PBE predicts that a 2D sheet of ReWSSe3 has a density of states within about 0.2 eV of the Fermi energy of 0.406 states/eV per atom.

r2SCAN predicts that WC-type molybdenum mononitride (+0.8% (0001) biaxial strain) has a density of states within about 0.2 eV of the Fermi energy of 0.538 states/eV per atom, a ⟨v_F⟩ of 6.353 10⁵ m/s, a strain-induced change in total energy of 2.600 meV atom⁻¹ and a mean in-plane stress (negative in compression) of 5.174 GPa.

PBEsol gives CuNi3Al4 (P4/mmm) a density of states within about 0.2 eV of the Fermi energy of 0.310 states/eV per atom.

r2SCAN gives WAl (Cmmm) a density of states within about 0.2 eV of the Fermi energy of 0.412 states/eV per atom and a ⟨v_F⟩ of 7.409 10⁵ m/s.

LDA gives cubic CdNa2Ge (F-43m, No. 216) (in the Na2CdPb lattice) a density of states within about 0.2 eV of the Fermi energy of 0.157 states/eV per atom, a ⟨v_F⟩ of 6.363 10⁵ m/s, a G_VRH of 5.93 GPa, an E_VRH of 16.15 GPa, a C11 of 28.96 GPa and a C12 of 14.77 GPa.

PBE gives cubic tetranickel nitride (P-43m, No. 215) (+1% (001) biaxial strain) a density of states within about 0.2 eV of the Fermi energy of 0.928 states/eV per atom, a strain-induced change in total energy of 0.104 meV atom⁻¹ and a mean in-plane stress (negative in compression) of 0.148 GPa.

rSCAN predicts that cubic InTi3N4 (Pm-3m, No. 221) has a density of states within about 0.2 eV of the Fermi energy of 0.479 states/eV per atom.

r2SCAN+SOC gives cubic PbGe (F-43m, No. 216) (in the SnGe lattice) a density of states within about 0.2 eV of the Fermi energy of 0.087 states/eV per atom.

PBE gives hexagonal PbMgCu4 (P-6m2, No. 187) (P = 10 GPa) a density of states within about 0.2 eV of the Fermi energy of 0.187 states/eV per atom.

PBEsol gives Ta2WMo2 (Fmmm) a density of states within about 0.2 eV of the Fermi energy of 0.542 states/eV per atom.

LDA gives AgCuNiBi (F-43m) (on the lattice of AgCuNiSn) a density of states within about 0.2 eV of the Fermi energy of 0.307 states/eV per atom, a ⟨v_F⟩ of 7.330 10⁵ m/s and a largest local magnetic moment (spin contribution) of 0.000 μB.

PBEsol gives trigonal ScTiBe2Si2 (P-3m1, No. 164) (P = 4 GPa) a density of states within about 0.2 eV of the Fermi energy of 0.357 states/eV per atom.

revTPSS gives orthorhombic ordered Si0.5Ge0.125Sn0.375 (Cmm2, No. 35) (+0.8% (001) biaxial strain) a density of states within about 0.2 eV of the Fermi energy of 0.034 states/eV per atom, a strain-induced change in total energy of 1.082 meV atom⁻¹ and a mean in-plane stress (negative in compression) of 0.825 GPa.

LDA (VWN) gives monoclinic ordered W0.8Mo0.2N (Cm, No. 8) (P = 4 GPa) a density of states within about 0.2 eV of the Fermi energy of 0.523 states/eV per atom.

WC predicts that monoclinic Ni5Pt (P2/m, No. 10) (uniaxial [010] strain of +2.25%) has a density of states within about 0.2 eV of the Fermi energy of 1.689 states/eV per atom, a spin polarisation of the electronic states near the Fermi level of -73.23 % and a largest local magnetic moment (spin contribution) of 0.737 μB.

PBEsol gives rhombohedral Zr4HfC2O3 (R-3m, No. 166) (in the HfZr4C2N3 lattice) a density of states within about 0.2 eV of the Fermi energy of 0.394 states/eV per atom.